Computed values

gas-phase reaction Ni(CH2CHCH2)2 → NiH(CH2CHCH2) + CH2CCH2
functional: ωB97M(2)//PBE0-D3(BJ)
remark: not checked against measurements
heat of reaction, ΔH, at 298 K: 340.8 kJ mol⁻¹

aqueous oxidation of the Si-H bond of Si(OSiH3)(SiH3)(OH)-H (a cluster model of silicon with oxygen) by HO2⁻, with 3 extra water molecules treated explicitly, 1 mol L⁻¹ etchant, oxidation via a multistep mechanism
functional: DLPNO-CCSD(T)/CBS//B3LYP-D4 plus ωB97M-V/SMD solvation
remark: this method missed its lab check
ΔG‡(25 °C, largest rise from reactants or any earlier minimum): 43.3 kJ mol⁻¹
log10 of the pseudo-first-order Eyring rate constant per bond in s⁻¹ at 25 °C and 1 mol/L etchant: 5.2